* bilayer of GaSe-type In2SSe (S-In-In-Se from the bottom) in AbbA BaaB stacking, stacking listed bottom to top, anions in uppercase: rev-vdW-DF2 with spin-orbit coupling (remark: not checked against measurements) valence band maximum relative to the vacuum above (at 0.19 of the way from Γ to K) -5.861 eV, share of the valence band maximum on layer 1 from the bottom 60 %, share of the valence band maximum on layer 2 from the bottom 40 %, conduction band minimum relative to the vacuum above (at Γ) -4.782 eV, share of the conduction band minimum on layer 1 from the bottom 37 %, share of the conduction band minimum on layer 2 from the bottom 63 %